Calculated properties

r2SCAN+rVV10 gives GeSbSe in Pnna an effective hole mass parallel to a of 1.0 m_0, a mh* along c of 1.2 m_0 and a hole effective mass along [010] of 1.3 m_0.

r²SCAN gives LaRu4P4 in P4/mmm a modulus of rigidity (G) of 48.8 GPa, a Young's modulus of 131 GPa, a Poisson's coefficient ν of 0.34, a mass density of 6.87 g/cm3, a bulk modulus under hydrostatic loading of 130 GPa and a universal anisotropy index A^U of 3.6.

r²SCAN gives BaBiO2(NO3) in Cm an electron effective mass m* of 5.90 m_0.

r²SCAN gives Sc3IrAg in Cmcm a computed band gap with SOC of 0.00 eV.

r²SCAN gives NiAl14 in P42/mnm a modulus of rigidity (G) of 21.9 GPa, a Young's modulus of 61.0 GPa, a Poisson's coefficient ν of 0.39, a mass density of 3.10 g/cm3, a bulk modulus under hydrostatic loading of 95.9 GPa and a universal anisotropy index A^U of 3.2.

r²SCAN predicts that the 193Ir Mössbauer spectrum of IrPtGa4 in I41/amd has an Ir Mössbauer shift δ (w.r.t. Ir metal) of 0.88 mm/s.

r2SCAN shifted to the HSE06 gap gives Li6OsO6 in R-3 a RI at 589 nm (polarization ⊥ c) of 1.15 and a refractive index n in the crystallographic c direction at λ = 589 nm of 1.71.

r²SCAN predicts that CoGaAl2 in Cmcm has a ħω_p (intraband, unscreened) of 3.11 eV, a minimum principal-axis bare plasma energy ħω_p,min of 2.82 eV, a solar-weighted absorptance of an optically thick sample of 43 %, a luminous transmittance T_lum for a 10 nm thin film of 15 % and a mean ε2 over 800–2500 nm (interband only, no Drude term) of 37.